{"formula": "hydroxylated monoclinic HfO2(-111) surface (2.3 terminal OH/nm², 2.3 bridging OH/nm²)", "case": "surface O atom (bonded to 3 Hf, and to S of the adsorbate; 0.7 Å below the adsorbate-free surface's top heavy atom) beside intact adsorbed SOCl2, coverage 0.76 per nm²", "xc": "r2SCAN on r2SCAN+rVV10 geometries", "remark": "partly dissociated, with a bond stretched by over 18%; at best metastable, as a reacted form is lower", "initial-state Bader charge of O (no core hole) [e]": -1.33, "O Bader charge (core-hole state, incl. hole charge) [e]": -0.80}
{"formula": "rhombohedral AlLaO3", "sg": "R-3c, No. 167", "case": "aluminum–oxygen divacancy (v_Al–v_O), charge -3, atom: Al with 5 O at 1.91 to 1.92 Å, 1.9 Å from the defect", "xc": "PBEsol ΔSCF on r2SCAN geometries", "remark": "such values missed their lab check, which had only other elements", "ΔE_B(Al 2p) relative to the perfect crystal [eV]": -0.95}
{"formula": "bare Au(111)", "case": "ordered monolayer of the phosphonic acid C12H11O3P (R-PO(OH)2 → RPO3H* + ½ H2, R = biphenyl-4-yl), 3.43 molecules per nm², 1 per cell", "xc": "optB88-vdW on rev-vdW-DF2 geometries", "remark": "this kind of calculation missed its lab check; such changes were mostly too negative; noisy by about 0.05 eV; without the herringbone reconstruction", "work function difference (coated minus uncoated) [eV]": -0.83}
{"formula": "Ga-Zn-O in the amorphous phase (Ga:Zn at. ratio 1:1)", "case": "Zn atom (bonded to 4 O; 2.65 Å from the defect) at interstitial H (charge -1; as a hydroxyl; nearest metals Zn at 2.4 Å, Zn at 2.4 Å, Zn at 2.6 Å, Zn at 2.7 Å and Zn at 3.2 Å)", "xc": "LAK on r2SCAN geometries", "remark": "such values missed their lab check; a learned potential made the glass; metals trap two of the electrons; includes a lasting rearrangement of the glass", "⁶⁷Zn C_Q [MHz]": 20.9}
{"formula": "the reaction MoBr3* → MoBr2* + Br* on Si-terminated Mo3Si(110) precovered with 17.7 Si per nm²", "case": "1.35 nm² cell", "xc": "optB88-vdW//rev-vdW-DF2", "remark": "this method puts whole depositions too far uphill; the surface itself rearranges; an adsorbed state may be short-lived; the search may have missed a lower arrangement of the layer", "ΔE_r (each adsorbed species calculated separately) [eV]": -0.18}
{"formula": "Al2Pt", "sg": "Fm-3m, No. 225", "case": "sodium incorporated on the aluminum sublattice (Na_Al)", "xc": "optB86b-vdW on r2SCAN geometries", "remark": "not checked against measurements", "Na impurity formation energy, referenced to bulk Na and bulk Al [eV]": 1.84}
{"formula": "reaction Ir(MeCp)(cod)* → Ir(cod)* + (MeCp)* on Ir(211) precovered with 1.1 (MeCp) per nm²", "case": "1.82 nm² cell, cod: 1,5-cyclooctadiene", "xc": "r2SCAN+rVV10//rev-vdW-DF2", "remark": "the same calculation in rev-vdW-DF2 missed its lab check on clean surfaces' barriers; it binds differently on the clean surface", "ΔE_a,app (covered − clean), with gas-phase reference states [eV]": 0.54}
{"formula": "Zr single atom + V_S(top) in free-standing 1T-ZrS2 monolayer", "xc": "HSE06+rVV10 on r2SCAN+rVV10 geometries", "remark": "not checked against measurements; a trap on the path costs more to leave", "energy barrier for penetration through the sheet from above, measured from the landing site [eV]": 1.34, "activation energy for passing through the sheet from below, starting from the landing site [eV]": 2.18}
{"formula": "EtSH adsorbed on AlN(10-10), with one OH on each top Al and one H on each top N", "case": "coverage 1.08 per nm², intact", "xc": "RPBE-D3//r2SCAN+rVV10", "remark": "not checked against measurements; the surface is metastable, as it has a lower form", "adsorption energy E_ads (negative = exothermic) [eV]": -0.43}
{"formula": "quartz (SiO2)", "sg": "P3_221, No. 154", "case": "complex formed by zirconium incorporated on the silicon sublattice and lithium in an interstitial position (Zr_Si–Li_i), charge 0, spin 1/2, about C2 symmetry", "xc": "HSE06", "combined contribution of all lithium atoms to the net spin magnetisation [electrons]": 0.01, "combined contribution of all oxygen atoms to the net spin magnetisation [electrons]": 0.28, "combined contribution of all silicon atoms to the net spin magnetisation [electrons]": 0.02, "combined contribution of all zirconium atoms to the net spin magnetisation [electrons]": 0.69}
{"formula": "Ta", "sg": "Im-3m", "case": "randomly placed interstitial F atoms, 12.0 per 100 lattice sites", "xc": "PBEsol", "remark": "not fully relaxed", "minimum F–F nearest-neighbor distance [Å]": 2.17, "shortest F–Ta distance [Å]": 2.04, "minimum Ta–Ta nearest-neighbor distance [Å]": 2.50}
{"formula": "In2O3 with an amorphous structure", "case": "O atom (bonded to 4 In at 2.18 to 2.28 Å), defect-free, quenched sample 7", "xc": "LAK on r2SCAN geometries", "remark": "such values missed their lab check; a learned potential made the glass", "nuclear quadrupole coupling constant C_Q of ¹⁷O [MHz]": 2.03}
{"formula": "Cl-Si(100) surface (2×1, 1 Cl on each dimer atom)", "case": "etch step (*Si)2(*SiCl)SiCl + CF3(g) → (*Si)2SiCl(CF3) + *SiCl• (CF3• breaking the Si-Si dimer bond), 1.18 nm² cell", "xc": "r2SCAN+rVV10", "zero-point contribution to the activation barrier measured from the adsorbed reactant [eV]": 0.01, "zero-point energy difference, transition state minus isolated reactants [eV]": 0.01, "ΔZPE for reactant adsorption [eV]": 0, "ZPE(product) − ZPE(separated reactants) [eV]": 0.05}
{"formula": "H_O (one H on an O site) in amorphous In-Si-Zn oxide with In:Si:Zn = 3:1:2", "case": "mean over sites", "xc": "r2SCAN", "remark": "a learned potential made the glass; not checked against measurements; leaves out levels buried in the valence band, so may be too shallow; some of its traps are shallow in r2SCAN, and may ionise in a larger cell", "occupied KS defect level relative to the CBM, charge state -1 [eV]": -0.28}
{"formula": "amorphous InGaZnO4 of low density (5.53 g/cm³)", "case": "Ga atom (bonded to 4 O; 3.43 Å from the defect) at an O vacancy with one H 2.7 Å away (charge -1; as H on metal; the missing O was bonded to 1 Ga and 2 Zn; the metals nearest to the vacant site are Ga at 1.4 Å, Zn at 1.8 Å, Ga at 2.9 Å, Zn at 3.4 Å and Ga at 3.7 Å)", "xc": "LAK on r2SCAN geometries", "remark": "such values missed their lab check; a learned potential made the glass; metals trap two of the electrons, and in HSE06 such forms are almost never as stable as charge +1", "C_Q(⁷¹Ga) [MHz]": -16.5}
{"formula": "rhombohedral YOF", "sg": "R-3m", "case": "Re on Y's site, in the growth that favours it most, with chemical potentials relative to the elements of 0 eV for Re and -6.21 eV for Y", "xc": "r2SCAN with HSE06 band edges", "remark": "an unsure finite-size correction; not checked against measurements", "defect formation energy of the +4 charge state for E_F at the valence band edge [eV]": -6.76, "defect formation energy of the -4 charge state for E_F at the valence band edge [eV]": 25.27}
{"formula": "dissociation of adsorbed SiI2OC(CH3)(CHC(CH3)(O)) into adsorbed SiIOC(CH3)(CHC(CH3)(O)) and an adsorbed I atom on the Co/Si-terminated (110) surface of CoSi2", "xc": "rev-vdW-DF2", "remark": "not checked against measurements", "ΔE_r (each adsorbed species calculated separately) [eV]": -0.29}
{"formula": "In-Ga-O in the amorphous phase (In:Ga at. ratio 3:1)", "case": "O atom (bonded to 3 In and 1 Ga; 3.40 Å from the defect) at an O vacancy (charge 0; the missing O was bonded to 2 In and 1 Ga; nearest metals In at 1.9 Å, In at 2.1 Å, Ga at 2.1 Å, In at 3.4 Å and In at 3.5 Å)", "xc": "LAK on r2SCAN geometries", "remark": "such values missed their lab check; a learned potential made the glass; it may ionize in a larger cell", "nuclear quadrupole coupling constant C_Q of ¹⁷O [MHz]": 2.41}
{"formula": "gaseous WCl5(OSiMe3)⁻", "case": "doublet, anion of: pentachloro(trimethylsiloxo)tungsten", "xc": "ωB97X-D3(BJ)", "ZPE [eV]": 3.332}
{"formula": "the gas-phase protolysis In(OH)F2 + H2O → In(OH)2F + HF", "xc": "ωB97X-D3(BJ)", "bond length r(In–F) (reactant 1, reacting bond) [Å]": 1.92, "Mayer's bond order for the reacting indium-fluorine bond in the first-listed reactant": 0.89, "first reactant's Hirshfeld charge on indium [e]": 0.93, "H–O interatomic distance for the bond undergoing reaction in the second reactant [Å]": 0.96, "Mayer bond order (MBO) of the reactive H–O bond in the second reactant": 1.00}
{"formula": "the reaction CH3OH* → CH2OH* + H* on Ru(0001) precovered with 5.9 Cl per nm²", "case": "1.02 nm² cell", "xc": "harmonic transition-state theory on rev-vdW-DF2", "remark": "this method missed its lab check on clean surfaces' barriers", "log10(k_f/s⁻¹) at 200 °C": 4.5, "log10(k_f/s⁻¹) at 300 °C": 5.8, "log10(k_f/s⁻¹) at 400 °C": 6.8, "log10 of the reverse rate coefficient in s⁻¹ per surface site at 300 °C, for unit coverages of the reacting species": 7.6}
{"formula": "Ga-Zn-O in the amorphous phase (Ga:Zn at. ratio 2:1)", "case": "Zn atom (bonded to 4 O; 3.26 Å from the defect) at an O vacancy holding one H (charge +1; as H on metal; the missing O was bonded to 2 Ga and 1 Zn; nearest metals Ga at 1.7 Å, Zn at 1.8 Å, Ga at 3.0 Å, Zn at 3.3 Å and Ga at 3.5 Å)", "xc": "r2SCAN", "remark": "not checked against measurements; a learned potential made the glass; without the cell's charged background, about 0.2 eV higher per unit of positive charge; with the core hole its sign may differ", "initial-state Zn 1s core-level binding energy shift relative to the Zn average in the defect-free film [eV]": -0.20, "initial-state Zn 1s core-level binding energy shift relative to the same atom in the defect-free structure [eV]": -0.03}
{"formula": "BAs", "sg": "F-43m", "case": "in shear on (110) along [001], other stresses relaxed", "xc": "r2SCAN", "strain energy at 1.4% shear strain [meV/atom]": 1.3, "strain energy at 3.5% shear strain [meV/atom]": 8.2, "strain energy at 7% shear strain [meV/atom]": 32.7, "strain energy at 10.5% shear strain [meV/atom]": 73.2, "strain energy at 14% shear strain [meV/atom]": 129.1, "strain energy at 17.5% shear strain [meV/atom]": 199.4}
{"formula": "In-Zn-O in the amorphous phase (In:Zn at. ratio 5:1)", "case": "In atom (bonded to 5 O at 2.04 to 2.18 Å), defect-free, quenched sample 3", "xc": "LAK on r2SCAN geometries", "remark": "such values missed their lab check, which had only other elements; a learned potential made the glass", "¹¹⁵In quadrupole coupling C_Q (eQV_zz/h) [MHz]": 109}
{"formula": "the reaction Si2Cl6* → 2 SiCl3* on Ni/Si-terminated NiSi(111) precovered with 1.9 (Cp) per nm²", "case": "1.54 nm² cell", "xc": "optB88-vdW//rev-vdW-DF2", "remark": "the same calculation in rev-vdW-DF2 missed its lab check on clean surfaces' barriers; the barrier may be too low, as DFT didn't follow the whole path; DFT didn't follow the whole path", "apparent activation barrier, referenced to the gas-phase reactant [eV]": -0.26}
{"formula": "transition state for the gas-phase protolysis reaction WOCl4 + HBr → WOBrCl3 + HCl", "case": "singlet path", "xc": "ωB97X-D3(BJ)", "breaking tungsten–chlorine bond distance [Å]": 2.57, "breaking-bond W-Cl MBO": 0.53, "breaking hydrogen–bromine bond distance [Å]": 1.81, "breaking-bond H-Br MBO": 0.35, "length of the developing tungsten–bromine bond [Å]": 2.75, "forming-bond W-Br Mayer BO": 0.57}
{"formula": "SiOₓ (amorphous, x = 1.5, cell formula Si44O66)", "case": "reaction Si-Si + HCl → Si-Cl + H-Si of one molecule with one Si-Si bond, at one 2.38 Å bond picked for a low transition state, with the attacked Si bonded to 3 O and 1 Si, and the leaving Si to 2 O and 2 Si at angles of 108°, 108° and 115° to the bond, with the molecule beside it, before it reacts", "xc": "r2SCAN+rVV10", "remark": "the glass is a bond-switching model", "net atomic charge on the attacked Si (Bader) [e]": 2.41, "partial charge (Bader) on the leaving Si [e]": 1.81, "Bader charge of the chlorine from the molecule [e]": -0.35, "Bader charge on the transferred H atom [e]": 0.34}
{"formula": "slab of GaN with SiO2-covered polar faces", "case": "N atom (bonded to 1 Si at 1.76 Å and 3 Ga at 1.98 to 2.04 Å; bonded to the added Si; 1.4 Å into the GaN from the interface at the Ga face (0001) of GaN) at a Ga dangling bond (backed by three N) with Si in place of the Ga (charge +1; spin moment 1 μB; 0.9 Å into the GaN from the interface at the Ga face (0001) of GaN) in a stack", "xc": "PBEsol ΔSCF on HSE06 geometries", "remark": "atoms' shifts narrowly missed their lab check; one small model of the interface", "N 1s chemical shift due to initial-state effects, relative to the same atom in the defect-free system [eV]": 0.94, "N 1s chemical shift due to final-state effects, relative to the same atom in the defect-free system [eV]": 0.01}
{"formula": "B1 MgO", "case": "complex formed by fluorine incorporated on the oxygen sublattice and fluorine incorporated on the oxygen sublattice (F_O–F_O), charge 0, atom: O with 6 Mg at 2.04 to 2.17 Å, 3.4 Å from the defect", "xc": "r2SCAN ΔSCF", "remark": "such values missed their lab check", "ΔE_B(O 1s) relative to the perfect crystal [eV]": -0.63, "initial-state contribution to the O 1s core-level shift relative to the perfect crystal [eV]": -0.23, "final-state term of the O 1s CLS (referenced to the defect-free bulk) [eV]": -0.40}
{"formula": "first saddle point for H3O⁺ acid hydrolysis of the Si-N bond of Si(NH2)3-NH2, a cluster model of silicon nitride, in water", "case": "no further explicit waters, etchant at 1 mol/L, associative path; at this point: Si-O forms and H transfer", "xc": "B3LYP-D4/C-PCM", "Si–N(leaving group) distance [Å]": 1.816, "absolute value of the imaginary frequency [cm-1]": 1379, "r(Si–O, forming) [Å]": 1.964, "angle between the forming bond and the leaving-group bond [°]": 76}
{"formula": "Ga-Zn-O in the amorphous phase (Ga:Zn at. ratio 5:1)", "case": "Ga atom (bonded to 5 O at 1.85 to 2.06 Å), defect-free, quenched sample 3", "xc": "r2SCAN with semicore states", "remark": "such values missed their lab check; a learned potential made the glass; the sign means little, as η is near 1", "C_Q(⁷¹Ga) [MHz]": -14.3}
{"formula": "WSi2", "sg": "I4/mmm", "case": "dissolved Ge, rich limits set by the pure elements or spontaneous vacancies, ignoring other compounds", "xc": "optB86b-vdW on r2SCAN geometries", "remark": "not checked against measurements; may not be converged with the cell's size; this route is in doubt", "W-rich equilibrium activation enthalpy of interstitial diffusion, with its most stable site as the zero of energy [eV]": 8.45, "Si-rich equilibrium activation enthalpy of interstitial diffusion, with its most stable site as the zero of energy [eV]": 7.99}